formula	system	theory	remark	nuclear quadrupole coupling constant C_Q of ⁷¹Ga [MHz]
InGaZnO₄ (amorphous)	Ga atom (bonded to 4 O at 1.81 to 1.92 Å), quenched sample no. 2, free of defects	HSE06 on r²SCAN geometries	such values missed their lab check; a learned potential made the glass	-17.2